First-principles data

r²SCAN+SOC run on La₂Pt₃PdSn₂ (#156) (remark: doubtful: it includes the strain energy of another functional's geometry) finished: formation energy from the elements = -1.0 eV atom⁻¹
MACE-MPA-0 (machine-learned potential) run on Cd3Se2Te (Imm2) finished: formation energy from the elements = -0.6 eV atom⁻¹
DFT-PBEsol run on Ba3CaCo2Na2N2 (Fmmm) finished: formation energy from the elements = -0.2 eV atom⁻¹
MACE-MPA-0 (machine-learned potential) run on Ca₂PdCuAl₄ (#38) finished: formation energy from the elements = -0.5 eV atom⁻¹
rSCAN run on ScAg₃As₂O₈ (#12) (remark: doubtful: it includes the strain energy of another functional's geometry) finished: formation energy from the elements = -1.4 eV atom⁻¹
hybrid DFT (HSE06) run on Ag₂Ga₂SSe₃ (#5) finished: formation energy from the elements = -0.6 eV atom⁻¹
r²SCAN+rVV10 run on Y₈SnSb₃Te₄ (#166) finished: formation energy from the elements = -1.5 eV atom⁻¹
MACE-MPA-0 (machine-learned potential) run on Co₂CuAgAl₄ (#21) finished: formation energy from the elements = -0.3 eV atom⁻¹
optPBE-vdW run on W₄SeS₂Te₅ (#8) (remark: doubtful: it includes the strain energy of another functional's geometry) finished: formation energy from the elements = -0.3 eV atom⁻¹
DFT-PBEsol run on ScPdCuNi3 (R3m) finished: formation energy from the elements = -0.4 eV atom⁻¹
DFT-PBEsol run on La₂BiSbO₈ (#82) finished: formation energy from the elements = -2.2 eV atom⁻¹
DFT (LDA) run on Si₁₃C (#44) (remark: doubtful: it includes the strain energy of another functional's geometry) finished: formation energy from the elements = 0.1 eV atom⁻¹
DFT (LDA) run on CaPd₂SiP (#107) (remark: doubtful: it includes the strain energy of another functional's geometry) finished: formation energy from the elements = -0.9 eV atom⁻¹
DFT-PBEsol run on Cd₃ZnTe₄ (#26) finished: formation energy from the elements = -0.4 eV atom⁻¹
DFT-PBEsol run on NbMoCo₂Si₂ (#31) finished: formation energy from the elements = -0.7 eV atom⁻¹
DFT (r2SCAN) run on Mg2TiSiN4 (Pmn21) finished: formation energy from the elements = -1.4 eV atom⁻¹
DFT-PBEsol run on Cd₅HgS₅Se (#6) finished: formation energy from the elements = -0.5 eV atom⁻¹
DFT-PBEsol run on Au₃Ag₃Ga (#176) finished: formation energy from the elements = -0.1 eV atom⁻¹
DFT-PBEsol run on Mg2ZnO3 (P2/m) finished: formation energy from the elements = -2.3 eV atom⁻¹
hybrid DFT (HSE06) run on CdHg₂ZnS₄ (#156) finished: formation energy from the elements = -0.5 eV atom⁻¹
DFT (r2SCAN) run on RbSbF₃Br (#2) finished: formation energy from the elements = -2.4 eV atom⁻¹
rMS-RPBEl run on Hf₄MoPd (#123) (remark: doubtful: it includes the strain energy of another functional's geometry) finished: formation energy from the elements = -0.2 eV atom⁻¹
WC run on La₂PdGa₁₀ (#139) (remark: doubtful: it includes the strain energy of another functional's geometry) finished: formation energy from the elements = -0.5 eV atom⁻¹
HSE06+D3(BJ) run on NbW₃S₈ (#6), isolated sheet, 1 layer (remark: doubtful: it includes the strain energy of another functional's geometry) finished: formation energy from the elements = -0.9 eV atom⁻¹
hybrid DFT (HSE06) run on La2NiSn4 (Amm2) (remark: doubtful: it includes the strain energy of another functional's geometry) finished: formation energy from the elements = -0.8 eV atom⁻¹
DFT-PBEsol run on RbAg3Br6 (P1) finished: formation energy from the elements = -0.7 eV atom⁻¹
hybrid DFT (HSE06) run on YScGa₂O₆ (#147) finished: formation energy from the elements = -2.9 eV atom⁻¹
DFT-PBEsol run on chalcopyrite BeSiAs₂ (#122) finished: formation energy from the elements = -0.2 eV atom⁻¹
DFT-PBEsol run on Be2Zn2Te3Se (Pm) finished: formation energy from the elements = -0.4 eV atom⁻¹
DFT (LDA) run on TaNbCo2 (P21/m) (remark: doubtful: it includes the strain energy of another functional's geometry) finished: formation energy from the elements = -0.2 eV atom⁻¹
DFT-PBEsol run on Hf5ZrFeSn2 (Amm2) finished: formation energy from the elements = -0.4 eV atom⁻¹
OFR2 run on InTaO4 (Cmmm) (remark: doubtful: it includes the strain energy of another functional's geometry) finished: formation energy from the elements = -2.4 eV atom⁻¹